Simulation summary

Q: What does r²SCAN+rVV10 give for the reaction Ga(CH3)3(g) → Ga(CH3)2* + CH3* (dissociative adsorption; Ga(CH3)2 goes to the P atom and CH3 to the Ga atom) at two bonded surface atoms (bare Ga and bare P) on bare GaAs(110) (1.35 nm² cell) (remark: not checked against measurements)?
A: The adsorption energy before reaction (negative if bound) is -1.09 eV and the energy of reaction, from isolated reactants to product is -1.58 eV.

Q: What does r²SCAN+rVV10 give for the reaction O-H* + InBr3 → O-InBr2* + HBr (first ligand exchange) on bixbyite-structure In2O3(111) surface hydroxylated with 3.4 bridge-bonded OH per nm² (1.78 nm² cell) (remark: not checked against measurements)?
A: The adsorption energy before reaction (negative if bound) is -2.66 eV, the reaction energy from separated reactants to separated products is -0.30 eV, the energy change from the separated reactants to the separated products, at the energetically preferred site found is -0.55 eV, the reaction energy ΔE, separated reactants → adsorbed products (before desorption) is -0.71 eV and the energy needed to release the adsorbed product into the gas phase is 0.41 eV.

Q: What does HSE06-D3(BJ)//r²SCAN+rVV10 with a ωB97M-V cluster correction give for the reaction O-GaEt2* + H2O2 → O-GaEt(OEt)* + H2O (oxidant's insertion; following O-H* + GaEt3 → O-GaEt2* + C2H6; the grafted Ga is bonded to one O and one OH of the surface) on hydroxylated α-cristobalite SiO2(101) (single silanols, 4.9 OH/nm²) (1.63 nm² cell) (remark: not checked against measurements)?
A: The reactant adsorption energy (negative if bound) is -0.68 eV, the reaction energy from separated reactants to separated products is -3.67 eV, the ΔE (separated reactants → adsorbed products, before desorption) is -3.81 eV and the energy change on desorption of the product molecule (adsorbed → gas) is 0.14 eV.

Q: What does HSE06-D3(BJ)//r²SCAN+rVV10 with a CCSD(T) cluster correction give for the etch step (*Si)2(*SiCl)SiCl + Cl(g) → (*Si)(*SiCl)SiCl2 + *Si• (Cl• breaking the Si-Si back bond) on Si(100)-(2×1), with one Cl on each dimer atom (1.18 nm² cell) (remark: not checked against measurements; without the halogen atom's spin-orbit coupling)?
A: The adsorption energy before reaction (negative if bound) is -0.11 eV and the reaction energy referenced to the separated reactants is -1.16 eV.

Task: estimate the r²SCAN+rVV10 result for the reaction GeH3C4H9(g) → GeH2C4H9* + H* (dissociative adsorption) at neighbouring atoms of two dimers in one row (bare Ge and bare Ge) on clean germanium (001) surface with a 2×1 reconstruction (2.56 nm² cell) (remark: not checked against measurements).
Answer: adsorption energy before reaction (negative if bound) -0.71 eV

Q: What does RPBE//r²SCAN+rVV10 give for the etch step CF4(g) → CF3 (on 1 O and 1 Zr) + F (on 2 Zr) (CF4 breaking its C-F bond) on bare (001)-oriented monoclinic ZrO2 surface (1.07 nm² cell) (remark: not checked against measurements; the surface is metastable, as it has a lower form)?
A: The reactant adsorption energy (negative if bound) is 0.28 eV and the ΔE_rxn from isolated reactants to product is -1.79 eV.

Task: estimate the HSE06-D3(BJ)//r²SCAN+rVV10 with a CCSD(T) cluster correction result for the reaction O-H* + TiCl4 → O-TiCl3* + HCl (first ligand exchange) on Si0.5Ge0.5(100) with OH-terminated Si and H-terminated Ge on every dimer, on alternate sides of the row (1.22 nm² cell) (remark: not checked against measurements; one random arrangement of the alloy).
Answer: adsorption energy before reaction (negative if bound) -1.01 eV, reaction energy from separated reactants to separated products -0.68 eV, reaction energy ΔE, separated reactants → adsorbed products (before desorption) -0.88 eV and energy needed to release the adsorbed product into the gas phase 0.20 eV

Q: What does rev-vdW-DF2//r²SCAN+rVV10 give for the reaction O-H* + WF6 → O-WF5* + HF (first ligand exchange) on β-Si3N4(0001) with 6.0 OH and 6.0 NH per nm² (1.50 nm² cell) (remark: not checked against measurements; includes a rearrangement of the surface; other bonds change too)?
A: The reactant adsorption energy (negative if bound) is -0.39 eV.

Task: estimate the RPBE//r²SCAN+rVV10 result for the etch step *GaBr + HBr(g) → *GaBr-Br + H (on 1 As), where Br is shared with Ga (HBr splitting its H-Br bond; once the site has reacted with 1 HBr) on adsorbate-free In0.5Ga0.5As(110) (1.46 nm² cell) (remark: not checked against measurements; the alloy is an ordered stand-in).
Answer: reactant adsorption energy (negative if bound) -0.14 eV and ΔE_rxn from isolated reactants to product -0.29 eV

Task: estimate the rev-vdW-DF2//r²SCAN+rVV10 result for the etch step Br2(g) → Br (on 1 Al) + Br (on 1 O), with the surface's O-Al formed (Br2 breaking its Br-Br bond) on Al2O3(0001) (α phase, clean surface) (1.37 nm² cell) (remark: not checked against measurements).
Answer: reactant adsorption energy (negative if bound) -0.77 eV and ΔE_rxn from isolated reactants to product -0.48 eV

Q: What does HSE06-D3(BJ)//r²SCAN+rVV10 give for the reaction O-AlCl2* + H2O → O-AlCl(OH)* + HCl (co-reactant's ligand exchange; following O-H* + AlCl3 → O-AlCl2* + HCl; the grafted Al is bonded to one O and one OH of the surface) on hydroxylated hexagonal La2O3(0001) with a surface OH concentration of 10.0 × 10¹⁴ cm⁻² (1.20 nm² cell) (remark: not checked against measurements)?
A: The adsorption energy before reaction (negative if bound) is -0.84 eV.

Task: estimate the r²SCAN+rVV10 result for the ligand transfer F* + BCl3 → Cl* + BFCl2, which hands Cl to the added Zn atom (originally bonded to 5 F) on ZnF2(110) with one added ZnF2 unit (1.65 nm² cell) (remark: not checked against measurements).
Answer: adsorption energy before reaction (negative if bound) -1.56 eV, reaction energy before product desorption, relative to the separated reactants -1.43 eV and net reaction energy including product desorption, relative to the separated reactants, for the lowest-energy surface form found -1.02 eV

Q: What does RPBE//r²SCAN+rVV10 give for the etch step CF4(g) → CF3 (on 1 O) + F (on 1 Sn) (CF4 breaking its C-F bond) on bare (110) surface of rutile SnO2 (1.29 nm² cell) (remark: not checked against measurements; sensitive to the slab's thickness)?
A: The reactant adsorption energy (negative if bound) is 0.20 eV and the ΔE_rxn from isolated reactants to product is -0.93 eV.

Q: What does r²SCAN+rVV10 give for the reaction Ga(C2H5)3(g) → Ga(C2H5)2* + C2H5* (dissociative adsorption; Ga(C2H5)2 goes to the As atom and C2H5 to the In atom) at two bonded surface atoms (bare In and bare As) on clean InAs(110) (1.57 nm² cell) (remark: not checked against measurements)?
A: The adsorption energy before reaction (negative if bound) is -1.36 eV and the energy of reaction, from isolated reactants to product is -1.38 eV.

Q: What does HSE06-D3(BJ)//r²SCAN+rVV10 give for the reaction AsH3(g) + Cl* → AsH2* + HCl(g) (exchange with a surface group; the molecule's H atom bonds to the surface group's Cl atom, and the rest of the molecule stays on the surface) at a surface Ga atom on otherwise uncovered (110) surface of GaAs (a neighbouring As bears H, 1.35 nm² cell) (remark: not checked against measurements)?
A: The adsorption energy before reaction (negative if bound) is -1.07 eV, the reaction energy from separated reactants to separated products is 0.74 eV, the reaction energy ΔE, separated reactants → adsorbed products (before desorption) is 0.33 eV and the energy needed to release the adsorbed product into the gas phase is 0.41 eV.

Task: estimate the rev-vdW-DF2//r²SCAN+rVV10 result for the reaction As(CH3)3(g) → As(CH3)2* + CH3* (dissociative adsorption; As(CH3)2 goes to the P atom and CH3 to the In atom) at the two atoms of one dimer (bare In and bare P) on clean InP(001) (2×4) surface reconstructed with mixed dimers (2.77 nm² cell) (remark: not checked against measurements).
Answer: reactant adsorption energy (negative if bound) -0.76 eV and reaction energy ΔEr with respect to the isolated reactants -0.75 eV